formula & space group & system & theory & remark & result \\
\hline
NaFeSO₄F & P-1 & Se_O (site 4 of 4), 1/16 substitution & DFT (PBEsol) & doubtful & calculated widest band gap in the vicinity of the Fermi level 0.874 eV \\
Cr & Pm-3n & - & PBEsol+DMFT & - & largest paramagnetic-state d-shell local moment at long times 0.135 μB; max. d-shell μ_inst 1.989 μB; QP mass enhancement 1.260 \\
gold indium antimonide (Au₃In₅Sb) & Imm2 & (010) face, d_slab = 13.9 Å & DFT (r2SCAN) & doubtful & DOS within ~0.2 eV of EF 0.410 states/eV per atom \\
MoSi3C4 & Cm & (010) surface, 4.6 Å film & hybrid DFT (HSE06) & doubtful & calculated minimum vertical band gap 0.417 eV \\